Simulation summary

Cd8S6TeSe (Pm); DFT (LDA); volume per atom: 26 A^3/atom
Ga2AlBSb4 (P3m1), -1% biaxial strain parallel to (0001); DFT-PBEsol; D(E) averaged from about 0.2 eV below to about 0.2 eV above EF: 0.065 states/eV per atom; elastic strain energy: 2.139 meV/atom; mean in-plane stress σ∥ (positive = tensile): -1.333 GPa